Computed values

crystal; case; functional; remark; 0 K thermochemical threshold energy [eV]
gas-phase dissociative ionization e⁻ + GaCl2(NEtMe) → GaCl2⁺ + NEtMe + 2 e⁻; -; PBE0-D3(BJ)//ωB97X-D3(BJ); not checked against measurements; 11.16
gas-phase dissociative ionization e⁻ + CuCp(C2H4) → Cu(C2H4)⁺ + Cp + 2 e⁻; -; r2SCAN-D4//ωB97X-D3(BJ); not checked against measurements; 10.08
gas-phase ion-pair formation e⁻ + WOF4(NHMe2) → WF4(NHMe2)⁺ + O⁻ + e⁻; -; PBE0-D3(BJ)//ωB97X-D3(BJ); not checked against measurements; 12.81
dissociative electron attachment to gas-phase HfF₄(OH₂) yielding F⁻ and HfF₃(OH₂); -; PBE0-D3(BJ)//ωB97X-D3(BJ); not checked against measurements; 3.60
gas-phase dissociative ionization e⁻ + ZrCl2(OMe) → ZrCl2 + OCH3⁺ (rearranged) + 2 e⁻; -; r2SCAN-D4//ωB97X-D3(BJ); not checked against measurements; 12.53
gas-phase dissociative ionization e⁻ + iPrNH2 → CH3CHNH2⁺ + CH3 + 2 e⁻; parent molecule: isopropylamine; PBE0-D3(BJ)//ωB97X-D3(BJ); -; 9.09
gas-phase dissociative electron attachment e⁻ + Ru(allyl)Br → RuBr⁻ + allyl; -; CCSD(T)//ωB97X-D3(BJ); not checked against measurements; 1.68
gas-phase dissociative ionization e⁻ + Ru(CO)4(NMe3) → Ru(CO)3(NMe3)⁺ + CO + 2 e⁻; -; r2SCAN-D4//ωB97X-D3(BJ); not checked against measurements; 8.17
the gas-phase dissociative electron attachment e⁻ + Ta(NtBu)(NH2) → Ta(NH2) + NtBu⁻; -; ωB97M-V//ωB97X-D3(BJ); not checked against measurements; 5.45
the gas-phase dissociative electron attachment e⁻ + CH3C≡CH → C2H⁻ + CH3; parent molecule: propyne; PBE0-D3(BJ)//ωB97X-D3(BJ); not checked against measurements; 2.56
gas-phase dissociative electron attachment e⁻ + GeH2(iBu) → GeH(iBu) + H⁻; -; ωB97M-V//ωB97X-D3(BJ); not checked against measurements; 1.55
the gas-phase ion-pair formation e⁻ + SiMeCl → SiCl⁺ + CH3⁻ + e⁻; -; CCSD(T)//ωB97X-D3(BJ); not checked against measurements; 10.35
the gas-phase dissociative ionization e⁻ + ZrCp(OH)3 → Zr(OH)3⁺ + Cp + 2 e⁻; -; PBE0-D3(BJ)//ωB97X-D3(BJ); not checked against measurements; 10.19
the gas-phase dissociative electron attachment e⁻ + BHI → BH + I⁻; -; PBE0-D3(BJ)//ωB97X-D3(BJ); not checked against measurements; 0.23
gas-phase dissociative electron attachment e⁻ + SiMe(NHMe) → Si(NHMe)⁻ + CH3; -; CCSD(T)//ωB97X-D3(BJ); "not checked against measurements; a ground state's spin is unsure"; 3.04
the gas-phase dissociative ionization e⁻ + Ni(OH)(Me-amd) → Ni(Me-amd) + OH⁺ + 2 e⁻; Me-amd: N,N'-dimethylacetamidinato; PBE0-D3(BJ)//ωB97X-D3(BJ); not checked against measurements; 16.84
gas-phase dissociative electron attachment e⁻ + SnH3(tBu) → SnH3 + tBu⁻; -; PBE0-D3(BJ)//ωB97X-D3(BJ); not checked against measurements; 2.58
the gas-phase ion-pair formation e⁻ + HfCl(OMe)2 → HfCl(OMe)⁺ + OCH3⁻ + e⁻; -; ωB97M-V//ωB97X-D3(BJ); not checked against measurements; 10.40
gas-phase DEA reaction WH₂Cl₄ + e⁻ → WHCl₄⁻ + H; -; CCSD(T)//ωB97X-D3(BJ); not checked against measurements; -1.14
gas-phase dissociative electron attachment e⁻ + Si(vinyl)F3 → SiF3 + C2H3⁻; -; B2GP-PLYP-D3(BJ)//ωB97X-D3(BJ); not checked against measurements; 3.99
dissociative attachment of a free electron to an isolated NbO molecule producing Nb and O⁻; -; B2GP-PLYP-D3(BJ)//ωB97X-D3(BJ); not checked against measurements; 6.42
gas-phase reaction e + PbH₄ → PbH₃ + H⁺ + 2e; -; PBE0-D3(BJ)//ωB97X-D3(BJ); not checked against measurements; 16.38
the gas-phase dissociative ionization e⁻ + AlMe(NMe2)2 → Al(NMe2)2⁺ + CH3 + 2 e⁻; -; ωB97M-V//ωB97X-D3(BJ); not checked against measurements; 9.89
gas-phase dissociative ionization e⁻ + Mo(OMe)4 → Mo(OMe)3⁺ + OCH3 + 2 e⁻; -; B2GP-PLYP-D3(BJ)//ωB97X-D3(BJ); "not checked against measurements; a ground state's spin is unsure"; 9.50
the gas-phase dissociative ionization e⁻ + MoCl5(AsH3) → MoCl5 + AsH3⁺ + 2 e⁻; -; B2GP-PLYP-D3(BJ)//ωB97X-D3(BJ); not checked against measurements; 10.27
gas-phase electron-impact dissociative ionization e + Nb(SiH₃)F₄ → Nb(SiH₃)F₃⁺ + F + 2e; -; ωB97M-V//ωB97X-D3(BJ); "not checked against measurements; a ground state's spin is unsure"; 13.07
the gas-phase dissociative ionization e⁻ + AlH2Et → AlH2⁺ + C2H5 + 2 e⁻; -; PBE0-D3(BJ)//ωB97X-D3(BJ); not checked against measurements; 10.29
gas-phase DEA reaction HCOCl + e⁻ → HCO⁻ + Cl; -; B2GP-PLYP-D3(BJ)//ωB97X-D3(BJ); not checked against measurements; 3.22
gas-phase dissociative ionization e⁻ + Al(OMe)3 → Al(OMe)2⁺ + OCH3 + 2 e⁻; -; CCSD(T)//ωB97X-D3(BJ); not checked against measurements; 11.77
dissociative electron attachment to gas-phase CF₂Br yielding F⁻ and CFBr; -; ωB97M-V//ωB97X-D3(BJ); not checked against measurements; 0.65
the gas-phase dissociative ionization e⁻ + MoOClI → MoOCl⁺ + I + 2 e⁻; -; ωB97M-V//ωB97X-D3(BJ); not checked against measurements; 11.25
the gas-phase ion-pair formation e⁻ + Fe(CO)2(NO) → Fe(CO)2⁺ + NO⁻ + e⁻; -; B2GP-PLYP-D3(BJ)//ωB97X-D3(BJ); not checked against measurements; 7.79